Simulation summary

According to r²SCAN, Al3B (P-3) (ISPIN = 1) has a mean atomic volume of 13.8 Å³ per atom.
At the DD-r²SCANH with spin-orbit coupling level, CsCuTe4 (P212121) shows a calculated bandgap energy of 0.89 eV.